We ran DFT (r2SCAN) on monoclinic Be₃K₂Se₄ (P2/c) and found that its average K Bader charge is 0.82 e, its average Be Bader charge is 1.64 e and its average Se Bader charge is -1.64 e. We ran DFT (r2SCAN) on rhombohedral CuMg₄Pd₃ (R-3m) and found that its L* is 84, its a* is 10, its b* is 6 and its C* value in CIELAB color space is 12. We ran r2SCAN+rVV10 on La3ScTe4 (Cmmm) and found that its average La Bader charge is 1.47 e, its average Sc Bader charge is 1.54 e and its average Te Bader charge is -1.49 e. When tetragonal Cu₂F₂SSr₂Te (P4mm) is calculated with DFT (r2SCAN), the average Sr Bader charge is 1.61 e, the average Cu Bader charge is 0.32 e, the average Te Bader charge is -0.98 e, the average S Bader charge is -1.16 e and the average F Bader charge is -0.87 e. We ran DFT (r2SCAN) on tetragonal AgGe₄Sr₂Zn₃ (P-4m2) and found that its interband imaginary permittivity ε″ at 0.5 eV is 74, its interband imaginary permittivity ε″ at 0.75 eV is 39, its interband imaginary permittivity ε″ at 1 eV is 23, its interband imaginary permittivity ε″ at 1.25 eV is 13, its interband imaginary permittivity ε″ at 1.5 eV is 9.1 and its interband imaginary permittivity ε″ at 2 eV is 14. When ReAl6 (Cmcm) is calculated with DFT (r2SCAN), the average Re Bader charge is -6.18 e and the average Al Bader charge is 1.03 e. We ran r2SCAN shifted to the HSE06 gap on Na2AgMgF6 (P21/c) and found that its 589 nm refractive index for polarization 56° off the c-axis is 1.42, its principal refractive index at 589 nm (24° from a) is 1.57 and its real part of the refractive index for E ∥ b at 589 nm is 1.57. When rhombohedral BaCdHP (R-3m) is calculated with DFT (r2SCAN), the electron band mass is 0.39 m₀.